DFT results

RPBE ΔSCF on r2SCAN+rVV10 geometries run on Mo(110), with half a layer of O in threefold hollows (2×1), C atom (bonded to 3 H and Si; one of 3 alike) of intact adsorbed SiHMe3, coverage 0.89 per nm² (remark: its lab check passed, but had no case like this; at best metastable, as a reacted form is lower; the hole is probably overscreened in this small cell) finished: carbon 1s electron binding energy below the Fermi level after calibration against a single experimental peak = 284.33 eV
r2SCAN-D4//ωB97X-D3(BJ) run on the gas-phase dissociation InMe2(tBu) → InMe(tBu) + CH3 (remark: not checked against measurements) finished: bond dissociation energy at 0 K = 2.32 eV
hybrid DFT (HSE06) run on ZnGaInO4 [P2/m, No. 10], manganese atom occupying a gallium lattice site (Mn_Ga), Ga and Zn ordered in rows, charge 0, spin 2, about Cs symmetry, nucleus: Ga with 5 O at 1.87 to 2.18 Å, 3.33 Å from the atom with the most spin, mean of 2 alike finished: ⁶⁹Ga quadrupolar coupling constant C_Q = 12.0 MHz, EFG asymmetry parameter η = 0.52, net spin within the atom's Voronoi cell = 0.005 electrons, site-projected net spin of s character (PAW sphere) = 0.002 electrons, l = 1 component of the spin population in the atom's PAW sphere = 0.002 electrons, N_d↑ − N_d↓ in the atom's PAW sphere = 0.001 electrons
r2SCAN+rVV10 run on free-standing rutile (P42/mnm) GeO2(101) slab with 5 cation layers, clean surface (remark: not checked against measurements) finished: ⟨d_M–O⟩ for surface μ_2-O = 1.83 Å, average Bader charge of surface O_2c = -1.22 e
binary-encounter-Bethe (BEB) theory on Hartree-Fock orbitals with an ωB97M-V threshold run on gaseous NbCl4(NCO), name: tetrachloro(isocyanato)niobium (remark: not checked against measurements; Hartree-Fock's electronic state may differ from DFT's) finished: total electron-impact ionization cross section at 100 eV = 18.7 Å², total electron-impact ionization cross section at 200 eV = 15.0 Å², total electron-impact ionization cross section at 500 eV = 8.92 Å², total electron-impact ionization cross section at 1000 eV = 5.43 Å²
harmonic transition-state theory on RPBE//rev-vdW-DF2 run on the reaction Ta(N(CH3)2)3(NH)* → Ta(HN(CH3)2)(N(CH3)2)2N* on N-terminated ε-TaN(10-11) finished: log10(k_f/s⁻¹) at 200 °C = 0.5, log10(k_f/s⁻¹) at 300 °C = 2.7, log10(k_f/s⁻¹) at 400 °C = 4.3, base-10 logarithm of the reverse reaction rate constant in s⁻¹ at 300 °C = 4.1
RPBE-D3//r2SCAN+rVV10 run on MoO2Cl2 adsorbed on Si(111), with one H on each top Si atom, coverage 0.87 per nm², reacted: split into MoOCl2 (on H and Si) and O (on Si), 1 Mo-O bond opened (remark: not checked against measurements; other products may be lower) finished: reactive adsorption energy from the gas (negative if exothermic) = 0.05 eV
r2SCAN+rVV10 run on ZrO2 (polar orthorhombic Pca2₁) doped with In on 6.25% of the cation sublattice and charge-balanced by vacancies on 1.56% of O sites, zero external stress, one Zr30In2O63 SQS supercell, one domain, index 1 for the long axis and 3 for the polar axis, pointing along P relative to fluorite finished: e33 (clamped-ion) = 0.61 C/m2, internal-strain contribution to the piezoelectric constant e33 = -1.97 C/m2, clamped-ion C33 = 422 GPa
CCSD(T)-corrected RPA+rSE//r2SCAN+rVV10 run on AlMe2Cl adsorbed on amorphous SiO2 with 2.1 OSiMe3 and 2.1 OH per nm², adsorbed as the whole molecule, 0.69 per square nanometre (remark: not checked against measurements; distant slab atoms move, so it may depend on the cell's size; one small patch, and a learned potential made the glass; counts from the monomer, though the vapour can be largely dimers; the surface is metastable, as it has a lower form) finished: adsorption energy (negative if bound) = -1.32 eV
DFT (PBEsol) run on (V, N) co-doped rutile TiO2 with 2 V replacing Ti and 2 N replacing O in 8 formula units, relaxed to zero stress, lowest-energy configuration sampled, SG P1 (remark: not checked against measurements) finished: theoretical energy band gap = 1.4 eV
PBEsol ΔSCF on r2SCAN+rVV10 geometries run on bare TiN(100), O atom (bonded to H and O, and to Ti of the surface) of intact adsorbed H2O2, coverage 0.86 per nm² (remark: not checked against measurements; at best metastable, as a reacted form is lower) finished: O 1s binding energy shift vs. O bound to H and O in gaseous H2O2, after adding the work function of the adsorbate-free surface = -4.58 eV
transition-state theory on HSE06-D3(BJ)//r2SCAN+rVV10 run on a-Al2O3 (7.2 OH/nm²), reaction O-H* + Hf(OtBu)4 → O-Hf(OtBu)3* + tBuOH (Hf(OtBu)4 = tetrakis(tert-butoxo)hafnium), 2.22 nm² slab cell, gas phase at 10 Pa (remark: r2SCAN+rVV10 missed its lab check on sticking probabilities; an approximate top, which may be no true saddle; one patch of a glass that a learned potential made; other bonds change too; the slab has a lower form) finished: base-10 logarithm of the reverse rate coefficient in s⁻¹ at 250 °C = 10.5, log10 of the reaction probability per surface collision at 250 °C = 0.0
r2SCAN+rVV10 run on MeOH adsorbed on bare RuAl(110), coverage 1.00 per nm², intact finished: shortest bond from adsorbate O to surface Ru = 2.26 Å, largest Δd(C-O) on adsorption = 0.017 Å, largest Δd(C-H) on adsorption = -0.006 Å, largest Δd(O-H) on adsorption = 0.005 Å
r2SCAN+rVV10 with HSE06 band edges run on cristobalite-like GeSe2 [I-42d, No. 122], antimony atom occupying a selenium lattice site (Sb_Se), dopant-favourable growth limit, (Δμ_Sb, Δμ_Se) = (-0.09, -0.42) eV with respect to the elements (remark: not checked against measurements) finished: formation energy in the +1 charge state with the Fermi level at the valence band maximum = 0.26 eV, formation energy in the 0 charge state with the Fermi level at the valence band maximum = 1.02 eV, formation energy in the -1 charge state with the Fermi level at the valence band maximum = 2.61 eV, defect formation energy at mid-gap = 1.02 eV
PBEsol ΔSCF on r2SCAN+rVV10 geometries run on (-111)-oriented monoclinic HfO2 after surface hydroxylation (2.3 × 10¹⁴ terminal and 2.3 × 10¹⁴ bridging OH groups/cm²), surface O atom (bonded to Mo of the adsorbate; accepting an H bond from O; 1.4 Å above the adsorbate-free surface's top heavy atom) beside the adsorbed product of the step O-H* + MoF6 → O-MoF5* + HF, θ = 0.76 nm⁻² (remark: its lab check passed, but had no case like this; the product may have lower forms; less sure, as electrons probably drifted into a level that the hole pulls down) finished: O 1s binding energy (referenced to the vacuum level of the adsorbate-free surface, calibrated to one measured line) = 536.85 eV, XPS chemical shift of O 1s from the substrate component = 1.50 eV
rev-vdW-DF2 run on BHCl(ads) on Ir(111) (remark: this method missed its lab check) finished: reaction energy to form it from the gases BH3, HCl and H2 = -2.54 eV
r2SCAN + defect scattering theory run on AlSc [Pm-3m, No. 221], chlorine atom occupying a scandium lattice site (Cl_Sc) (remark: not checked against measurements; may depend on the cell's size) finished: residual resistivity per atomic percent in the dilute limit = 49.3 μΩ cm per at.%
PBEsol ΔSCF on r2SCAN+rVV10 geometries run on Ru(0001), with a quarter layer of O in hcp hollows (2×2), C atom (bonded to 2 O and C) of intact adsorbed EtCOOH, coverage 0.99 per nm² (remark: not checked against measurements) finished: C 1s binding energy shift relative to C bonded to 2 O and C in gas-phase propionic acid, after adding the work function of the adsorbate-free surface = -2.08 eV
PBE0-D3(BJ)//ωB97X-D3(BJ) run on gas-phase ion-pair formation e⁻ + B(SMe)3 → B(SMe)2⁺ + SMe⁻ + e⁻ (remark: not checked against measurements) finished: thermodynamic threshold energy at 0 K = 8.89 eV
DFT (r2SCAN) run on Ta2N [P-31m], dissolved Co, rich limits set by the pure elements or spontaneous vacancies, ignoring other compounds (remark: not checked against measurements) finished: equilibrium interstitial diffusion activation energy Q in the Ta-rich limit, measured from its lowest-energy site = 3.35 eV, equilibrium interstitial diffusion activation energy Q in the N-rich limit, measured from its lowest-energy site = 4.90 eV
HSE06 on r2SCAN geometries run on amorphous indium gallium zinc oxide with an atomic ratio of In:Ga:Zn = 2:1:2, O atom (bonded to 1 In, 2 Ga and 1 Zn; to 1 In and 2 Ga without the defect; 2.87 Å from the defect) at interstitial H (charge +1; as a hydroxyl; nearest metals Ga at 2.3 Å, Ga at 2.5 Å, Zn at 2.7 Å, Ga at 3.3 Å and In at 3.3 Å) (remark: such values missed their lab check; a learned potential made the glass; includes a lasting rearrangement of the glass) finished: NQCC C_Q for ¹⁷O = 3.02 MHz
LAK ΔSCF on r2SCAN geometries run on metal-insulator-metal stack (amorphous Al2O3, W(110) electrodes, O excess of 6.2 atoms/nm²), added Al atom (bonded to 1 O at 1.95 Å and 8 W at 2.65 to 3.18 Å; in the electrode's outer plane) at Al on W's site (in the electrode's outer plane) in a stack (remark: atoms' shifts narrowly missed their lab check; one small model of the interface; the stack has a lower, rebuilt form; includes a wider rearrangement of the stack; the shift's zero is unsure by a few tenths of an eV; the frozen core made Al's shifts 12% off in test molecules) finished: Al 2p binding energy shift with respect to the average in defect-free amorphous Al2O3 at 3–5.5 Å from the metal = -2.76 eV
ωB97M-V without VV10//ωB97X-D3(BJ) run on gaseous Mo(CO)4(PF3), name: tetracarbonyl(trifluorophosphine)molybdenum (remark: not checked against measurements) finished: isotropic static electronic polarizability = 19.8 Å³
ωB97M-V//ωB97X-D3(BJ) run on gas-phase dissociation YCl2(NHMe)⁻ → YCl2 + NHMe⁻ (remark: not checked against measurements) finished: dissociation energy at 0 K = 4.56 eV